First-principles data

r2SCAN+U predicts that TiV₂O₄ [#65] has a rigidity modulus of 80.7 GPa and a Young's modulus of elasticity of 200 GPa.
r2SCAN+U gives Cu₅Cr₂O₁₀ [#2] a rigidity modulus of 35 GPa and a Young's modulus of elasticity of 90 GPa.
DFT (r2SCAN) predicts that Ta₃Al₂Si₄ [#70] has a rigidity modulus of 123 GPa and a Young's modulus of elasticity of 301 GPa.
DFT (r2SCAN) predicts that Ti₄Ni₂O [#227] has a rigidity modulus of 100 GPa and a Young's modulus of elasticity of 251 GPa. Experiment gives Ti4Ni2O (phase not stated) a Young's modulus of 261.9 GPa (reaction phase in brazed joint, nanoindentation).
r2SCAN+rVV10 gives CaLa2CoO6 [P21/c] a rigidity modulus of 60 GPa and a Young's modulus of elasticity of 159 GPa.
r2SCAN+rVV10 predicts that K3Ag3Sb2 [R-3m] has a rigidity modulus of 12 GPa and a Young's modulus of elasticity of 31 GPa.
DFT (r2SCAN) predicts that PbZrO4 [I41/a] has a rigidity modulus of 42 GPa and a Young's modulus of elasticity of 116 GPa.
DFT (r2SCAN) predicts that Ca2TiSnGe2O10 [P-1] has a rigidity modulus of 59 GPa and a Young's modulus of elasticity of 152 GPa.
DFT (r2SCAN) predicts that NaCaAsO4 [Pnma] has a rigidity modulus of 36 GPa and a Young's modulus of elasticity of 92 GPa.
DFT (r2SCAN) predicts that S₄N₂ [#102] has a rigidity modulus of 6 GPa and a Young's modulus of elasticity of 14 GPa.
DFT (r2SCAN) gives Ti₆CN₂ [#136] a rigidity modulus of 131 GPa and a Young's modulus of elasticity of 324 GPa.
r2SCAN+rVV10 gives Sr₆Sn₂NF [#225] a rigidity modulus of 35.2 GPa and a Young's modulus of elasticity of 83 GPa.
DFT (r2SCAN) gives Cr₂Te₃ [#163] a rigidity modulus of 29 GPa and a Young's modulus of elasticity of 71 GPa.
DFT (r2SCAN) predicts that Ba₃As₂O₆ [#2] has a rigidity modulus of 23 GPa and a Young's modulus of elasticity of 60 GPa.
DFT (r2SCAN) gives MoMn₃B₄ [#6] a rigidity modulus of 183 GPa and a Young's modulus of elasticity of 439 GPa.
DFT (r2SCAN) gives La₂Mn₂O₃S₂ [#139] a rigidity modulus of 47 GPa and a Young's modulus of elasticity of 119 GPa.
r2SCAN+U predicts that AlVO₃ [#148] has a rigidity modulus of 114.6 GPa and a Young's modulus of elasticity of 297 GPa.
DFT (r2SCAN) gives Heusler Cu₂HfAl a rigidity modulus of 59 GPa and a Young's modulus of elasticity of 157 GPa.
DFT (r2SCAN) gives LaCoAl4 [Cmcm] a rigidity modulus of 63 GPa and a Young's modulus of elasticity of 152 GPa.
r2SCAN+rVV10 gives TlSe-type TlInS2 [I4/mcm] a rigidity modulus of 16 GPa and a Young's modulus of elasticity of 43 GPa.
DFT (r2SCAN) gives CaIr2Ge2 [I4/mmm] a rigidity modulus of 75 GPa and a Young's modulus of elasticity of 189 GPa.
DFT (r2SCAN) gives Cs₂NaAlF₆ [#225] a rigidity modulus of 18.4 GPa and a Young's modulus of elasticity of 48.3 GPa.
DFT (r2SCAN) predicts that NaY(PO₄)F [#12] has a rigidity modulus of 51 GPa and a Young's modulus of elasticity of 133 GPa.
DFT (r2SCAN) predicts that Sr2Ru3O8 [C2/m] has a rigidity modulus of 30 GPa and a Young's modulus of elasticity of 85 GPa.
DFT (r2SCAN) gives MoRu7 [P-6m2] a rigidity modulus of 195.8 GPa and a Young's modulus of elasticity of 490 GPa.
DFT (r2SCAN) gives MnCo₃ [#225] a rigidity modulus of 103 GPa and a Young's modulus of elasticity of 260 GPa.
DFT (r2SCAN) predicts that Ca₄Ga₃Ge [#25] has a rigidity modulus of 29.8 GPa and a Young's modulus of elasticity of 73 GPa.
DFT (r2SCAN) predicts that Al₄CO₄ [#36] has a rigidity modulus of 73 GPa and a Young's modulus of elasticity of 186 GPa.
DFT (r2SCAN) predicts that KMn₂N₂ [#139] has a rigidity modulus of 23 GPa and a Young's modulus of elasticity of 60 GPa.
r2SCAN+U predicts that Fe₅Cr(PO₄)₆ [#146] has a rigidity modulus of 61 GPa and a Young's modulus of elasticity of 162 GPa.
DFT (r2SCAN) predicts that Ba₂(BO₃)Br [#164] has a rigidity modulus of 22 GPa and a Young's modulus of elasticity of 57 GPa.
DFT (PBEsol) predicts that Li₄RuH₅ [#87] has a rigidity modulus of 38 GPa and a Young's modulus of elasticity of 92 GPa.